Computed values

| formula | case | method | remark | result |
|---|---|---|---|---|
| monoclinic hafnium oxide | interstitial oxygen complexed with a sulfur substitutional on oxygen, charge -2, on the O site with 3 Hf at 2.04 to 2.14 Å, atom: O with 3 Hf at 2.10 to 2.18 Å, 4 O at 2.35 to 2.62 Å and 1 S at 2.70 Å, part of the defect | HSE06 ΔSCF on r2SCAN geometries | such values missed their lab check | core-level O 1s binding-energy shift (relative to the mean over O's sites in the perfect crystal) -1.50 eV |
| amorphous InGaZnO4 | O atom (neighbours Ga at 1.81 Å (which has 4 O), Ga at 1.94 Å (5 O), In at 2.07 Å (5 O)), defect-free, quenched sample 6 | LAK ΔSCF on r2SCAN geometries | not checked against measurements; a learned potential made the glass | core-level O 1s binding-energy shift (relative to its element's mean in the defect-free film) 0.33 eV |
| monoclinic zirconia | hydrogen interstitial defect complexed with a fluorine interstitial defect, charge 0, atom: O with 1 H at 0.97 Å, 3 Zr at 2.21 to 2.37 Å, 1 F at 2.27 Å and 2 O at 2.51 to 2.69 Å, 1.0 Å from the defect | r2SCAN ΔSCF | such values missed their lab check | core-level O 1s binding-energy shift (relative to the same site in the perfect crystal) 1.87 eV; core-level O 1s binding-energy shift (relative to the mean over O's sites in the perfect crystal) 1.65 eV; initial-state part of the O 1s shift (relative to the same site in the perfect crystal) 1.17 eV; final-state (screening) part of the O 1s shift (relative to the same site in the perfect crystal) 0.70 eV |
| amorphous ternary oxide containing indium and zinc in a mole ratio of 2 to 1 | O atom (neighbours In at 2.13 Å (which has 6 O), In at 2.17 Å (5 O), In at 2.18 Å (5 O), In at 2.24 Å (5 O)), defect-free, quenched sample 2 | r2SCAN ΔSCF | not checked against measurements; a learned potential made the glass | core-level O 1s binding-energy shift (relative to its element's mean in the defect-free film) -0.10 eV |
| amorphous ternary oxide containing indium and gallium in a mole ratio of 1 to 5 | O atom (neighbours Ga at 1.77 Å (which has 4 O), Ga at 1.80 Å (4 O); 2.2 Å from the defect) at an O vacancy (charge +2; the missing O was bonded to 1 In and 2 Ga; nearest metals Ga at 2.0 Å, In at 2.4 Å, Ga at 2.5 Å, Ga at 3.4 Å and Ga at 3.7 Å) | HSE06 ΔSCF on r2SCAN geometries | not checked against measurements; a learned potential made the glass; the structure isn't a minimum in HSE06; includes a lasting rearrangement of the glass; without the cell's charged background, about 0.2 eV higher per unit of positive charge | core-level O 1s binding-energy shift (relative to its element's mean in the defect-free film) -0.68 eV |
| HfO2 on Si(001) | O atom (bonded to 3 Hf at 2.08 to 2.13 Å; 6.5 Å into the amorphous HfO2 from the interface) in a stack | r2SCAN ΔSCF on HSE06 geometries | atoms' shifts narrowly missed their lab check; one small model of the interface | core-level O 1s binding-energy shift (relative to the mean line inside the amorphous HfO2) 0.13 eV |
| Al-doped HfO2/SiO2 on Si(001) | O atom (bonded to 1 Si at 1.60 Å and 1 Al at 1.80 Å with an angle of 141°; 0.7 Å into the amorphous HfO2 from the SiO2/HfO2 interface nearest the channel's upper face) in a stack | PBEsol ΔSCF on HSE06 geometries | atoms' shifts narrowly missed their lab check; one small model of the interface; includes this model's interface dipole | core-level O 1s binding-energy shift (relative to the mean line inside the amorphous SiO2 on the channel's upper face) -0.55 eV; initial-state part of the O 1s shift (relative to the mean line inside the amorphous SiO2 on the channel's upper face) -0.11 eV; final-state (screening) part of the O 1s shift (relative to the mean line inside the amorphous SiO2 on the channel's upper face) -0.44 eV |
| SiO$_2$-covered Ge(001) | O atom (bonded to 2 Si at 1.62 Å with an angle of 127°; 5.0 Å into the amorphous SiO2 from the interface) in a stack | PBEsol ΔSCF on HSE06 geometries | atoms' shifts narrowly missed their lab check; one small model of the interface | core-level O 1s binding-energy shift (relative to the mean line inside the amorphous SiO2) -0.05 eV; initial-state part of the O 1s shift (relative to the mean line inside the amorphous SiO2) 0.00 eV; final-state (screening) part of the O 1s shift (relative to the mean line inside the amorphous SiO2) -0.05 eV |
| SiO$_2$/4H-SiC (polar faces, model 3) | O atom (bonded to 2 Si at 1.61 to 1.66 Å with an angle of 145°; 3.6 Å from the defect's centre; 1.6 Å into the amorphous SiO2 from the interface at the C face (000-1) of 4H-SiC) at interstitial C (charge 0; 0.4 Å into the amorphous SiO2 from the interface at the C face (000-1) of 4H-SiC) in a stack | r2SCAN ΔSCF on HSE06 geometries | atoms' shifts narrowly missed their lab check; one small model of the interface; a lower structure may be missing | core-level O 1s binding-energy shift (relative to the same atom without the defect) -0.69 eV |
| 1.5% biaxially compressed SiO$_2$/Si(001) | O atom (bonded to 2 Si at 1.61 to 1.68 Å with an angle of 131°; 3.1 Å from the defect's centre; 1.5 Å into the amorphous SiO2 from the interface) at a Si dangling bond (backed by three Si, a centre of the Pb family) (charge -1; 0.7 Å into the Si from the interface) in a stack | HSE06 ΔSCF | atoms' shifts narrowly missed their lab check; one small model of the interface | core-level O 1s binding-energy shift (relative to the same atom without the defect) -0.69 eV |
| α-quartz silica | hydrogen interstitial defect complexed with an arsenic substitutional on silicon, charge 0, atom: O with 1 H at 0.97 Å and 1 Si at 1.60 Å, 1.0 Å from the defect | PBEsol ΔSCF on r2SCAN geometries | such values missed their lab check | core-level O 1s binding-energy shift (relative to the perfect crystal) -0.66 eV |
| monoclinic HfO$_2$(001) slab supported on non-crystalline SiO$_2$ | O atom (bonded to 2 Hf at 2.03 to 2.07 Å and 1 La at 2.27 Å; bonded to the added La; 2.0 Å into the monoclinic HfO2 from the interface) at an O vacancy with 2 La in place of 2 Hf beside it (charge -2; 1.0 Å into the monoclinic HfO2 from the interface) in a stack | PBEsol ΔSCF on HSE06 geometries | atoms' shifts narrowly missed their lab check; one small model of the interface; includes a wider rearrangement of the stack | core-level O 1s binding-energy shift (relative to the mean line inside the monoclinic HfO2 without the defect) -0.96 eV; initial-state part of the O 1s shift (relative to the mean line inside the monoclinic HfO2 without the defect) -0.93 eV; final-state (screening) part of the O 1s shift (relative to the mean line inside the monoclinic HfO2 without the defect) -0.03 eV |